## monoclinic HfZrS₂Te₂ (space group Cm, #8)
r²SCAN+D3(BJ) results
lattice constant a: 14.04 Å
lattice constant b: 3.825 Å
lattice constant c: 6.574 Å
density: 6.013 g/cm³
mean distance to the nearest neighbour: 2.652 Å
β of the conventional cell: 112.8 °

## tetragonal NbPd₅Ag₂ (space group I4/mmm, #139), Au substitutional on Pd (Au_Pd) (next to 4 Ag, 2 Nb and 6 Pd), 1 in every 20 substituted
r²SCAN+D3(BJ)-ATM results
substitution energy: 0.23 eV

## monoclinic Ir₃Cu (space group C2/m, #12), neutral vacant Cu site (Vac_Cu), simulation box of 36 atoms
BEEF-vdW results
density of states within about 0.4 eV of the Fermi level: 0.965 states/eV per atom

## hexagonal Ti₂GaN (space group P6₃/mmc, #194), Zn substitutional on Ga (Zn_Ga), 1 in every 8 substituted
N12 results
density of states within about 0.4 eV of the Fermi level: 0.448 states/eV per atom

## triclinic LaPdZn₁₁ (space group P1̄, #2), Hg substitutional on Zn (Hg_Zn) (next to 1 Pd and 9 Zn), 1 in every 22 substituted
DFT-PBEsol results
density of states within about 0.4 eV of the Fermi level: 0.334 states/eV per atom

## trigonal Bi₂Te (space group P3̄m1, #164), Sb substitutional on Bi (Sb_Bi) (site 2 of 3), 1 in every 24 substituted
MACE-MPA-0+D3(BJ) (machine-learned potential) results
substitution energy: 0.27 eV

## V12Ge3As (space group Fm-3)
DFT-r2SCAN results
density: 7.078 g/cm³
mean distance to the nearest neighbour: 2.433 Å
lattice constant a: 9.467 Å
mean distance from Ge to its 12 nearest neighbours: 2.648 Å
mean distance from As to its 12 nearest neighbours: 2.639 Å

## monoclinic NaO₂Br (space group P2₁/c, #14), (010) face, t_film = 17.0 Å
DFT-r2SCAN results
electron affinity: 2.49 eV

## Ca2RuNiGe2 (space group P-4m2), Co substituting for Ru, 1 in 4
DFT-r2SCAN results
substitution energy: 0.30 eV

## orthorhombic Mg₂Zn₂CdO₅ (space group Imm2, #44)
DFT-r2SCAN results
remark: doubtful
hole mass (harmonic mean over directions): 0.818 m_e

## orthorhombic Sc₂Si₃ (space group Fdd2, #43), Zr substitutional on Sc (Zr_Sc), 1 in every 12 substituted
SevenNet-l3i5 (machine-learned potential) results
substitution energy: -0.25 eV

## orthorhombic Sr₅CaZn₆ (space group Cmmm, #65), (100) face, t_film = 8.0 Å
DFT-HSE06 results
work function: 2.73 eV

## K2LiAs (space group Cmcm), neutral As vacancy, 32-atom cell, from the pure elements
DFT (LDA) results
remark: doubtful: it includes the strain energy of another functional's geometry
formation energy: 2.79 eV

## RhCo5Pt2 (space group I4/mmm)
PBEsol+DMFT results
largest lasting moment of a d shell in the paramagnet: 1.099 μB
largest instantaneous moment of a d shell: 1.716 μB

## orthorhombic Mo₂BC (space group Cmcm, #63), N substitutional on C (N_C), 1 in every 8 substituted
DFT-r2SCAN results
lattice constant a: 3.103 Å
lattice constant b: 17.35 Å
lattice constant c: 3.067 Å
mean distance from the doped site to its 6 nearest neighbours: 2.215 Å
change in volume per atom: -0.086 %

## monoclinic SrBiO₂Cl (space group P2₁/m, #11), (010) face, t_film = 8.4 Å
DFT (LDA) results
ionization energy: 5.87 eV

## RbCuF3 (space group I4/mcm), (100) surface, 5.9 Å film
SevenNet-l3i5 (machine-learned potential) results
surface energy: 0.21 J/m²

## wolframite-type FeMoO₄ (space group P2/c, #13), (001) face, t_film = 7.3 Å
DFT-HSE06 results
remark: doubtful: the cells may be in different spin or electronic states, so their differences needn't come from the stated change
electron affinity: 5.33 eV

## rhombohedral Ca₃Sc₃ZnS₈ (space group R3̄m, #166), neutral S interstitial (Sᵢ), simulation box of 60 atoms
r²SCAN-L results
density of states within about 0.4 eV of the Fermi level: 0.264 states/eV per atom

## monoclinic Sb₂Se₃ (space group P2₁/m, #11), (010) face, t_film = 6.0 Å
optB88-vdW results
calculated smallest direct gap: 1.170 eV
expt.: bulk Sb2Se3 (orthorhombic, Pnma): smallest direct gap 1.17 eV (298 K)

## tetragonal SrIr₂In₂ (space group P4/nmm, #129), (100) face, t_film = 6.7 Å
TASK results
density of states within about 0.2 eV of the Fermi level: 0.467 states/eV per atom

## 1T-HfS₂ (space group P3̄m1, #164), Mg substitutional on Hf (Mg_Hf), 1 in every 9 substituted
rVV10 results
calculated widest gap near the Fermi level: 1.065 eV
calculated gap between filled and empty levels: 0.000 eV
expt.: undoped HfS2 (P-3m1): band gap 1.9 eV

## tetragonal HfTi₂Ge₂ (space group P4/mbm, #127), (100) face, t_film = 10.4 Å
r²SCAN+SOC results
calculated band gap: 0.00 eV

## AlB2-type YB₂, (101̄1) face, t_film = 11.4 Å
DFT-PBEsol results
density of states within about 0.2 eV of the Fermi level: 0.378 states/eV per atom